First-principles data

Within r²SCAN, NbAgIn2 [P4/mmm, #123] is found to have a density of electronic states g(E) within roughly 0.4 eV on either side of the Fermi level of 0.320 states/eV per atom.
Within r²SCAN, a neutral copper-on-aluminum antisite defect in CaCu2Al [P6_3/mmc, #194] (32-atom cell) is found to have a density of electronic states g(E) within roughly 0.4 eV on either side of the Fermi level of 0.424 states/eV per atom.
Within HSE06, a neutral Pd-on-Al antisite in Pd4In3Al [R3] (32-atom cell) is found to have a density of electronic states g(E) within roughly 0.4 eV on either side of the Fermi level of 0.324 states/eV per atom.
A neutral Al-on-Au antisite (4-fold site) in Au4AlP10 [R3m] (30-atom cell) was studied in rMS-RPBEl, where its density of electronic states g(E) within roughly 0.4 eV on either side of the Fermi level equals 0.133 states/eV per atom.
Within PBEsol, a neutral copper-site vacancy in Sr3Cu2Sn7 [P2/m, #10] (24-atom cell) is found to have a density of electronic states g(E) within roughly 0.4 eV on either side of the Fermi level of 0.434 states/eV per atom.
A neutral aluminum-site vacancy (site 2 of 4) in ScHf3Al8 [P3m1, #156] (36-atom cell) was studied in HSE06, where its density of electronic states g(E) within roughly 0.4 eV on either side of the Fermi level equals 0.416 states/eV per atom.
Within r²SCAN+SOC, PtZn2Al [P63/mmc] is found to have a density of electronic states g(E) within roughly 0.4 eV on either side of the Fermi level of 0.215 states/eV per atom.
Ga8N3As4Sb [P3m1] was studied in r²SCAN, where its density of electronic states g(E) within roughly 0.4 eV on either side of the Fermi level equals 0.091 states/eV per atom.
Within r²SCAN, gallium incorporated on the cobalt sublattice (6-fold site) in Zr4Co7Ge6 [Im-3m, #229] (1 in 14) is found to have a density of electronic states g(E) within roughly 0.4 eV on either side of the Fermi level of 0.635 states/eV per atom.
Ni4Ag3In3 [P-3m1, #164] was studied in LDA, where its density of electronic states g(E) within roughly 0.4 eV on either side of the Fermi level equals 0.588 states/eV per atom.
Si substituting for Bi in In3Bi3Se8 [R-3m] (1 in 6) was studied in HSE06, where its density of electronic states g(E) within roughly 0.4 eV on either side of the Fermi level equals 0.189 states/eV per atom.
Within PBEsol, a neutral germanium-on-manganese antisite defect in Mn2Ga2Ge [P-3m1, #164] (30-atom cell) is found to have a density of electronic states g(E) within roughly 0.4 eV on either side of the Fermi level of 0.562 states/eV per atom, a spin polarization near the Fermi level of -5.84 %, a total magnetic moment per cell of 19.76 μB and a largest local spin magnetic moment μ_spin of 2.017 μB.
Within r²SCAN, WMo2Ru5 [Fmm2, #42] is found to have a density of electronic states g(E) within roughly 0.4 eV on either side of the Fermi level of 0.801 states/eV per atom.
Iron incorporated on the platinum sublattice in fluorite-type PtSn2 (1 in 8) was studied in HSE06 (remark: doubtful), where its density of electronic states g(E) within roughly 0.4 eV on either side of the Fermi level equals 0.222 states/eV per atom.
The neutral gallium self-interstitial in Ba2Pt6GaAs [R-3m, #166] (30-atom cell) was studied in r²SCAN, where its density of electronic states g(E) within roughly 0.4 eV on either side of the Fermi level equals 0.347 states/eV per atom.
Ca2Ir2GaSi [P4mm] was studied in rev-vdW-DF2, where its density of electronic states g(E) within roughly 0.4 eV on either side of the Fermi level equals 0.402 states/eV per atom.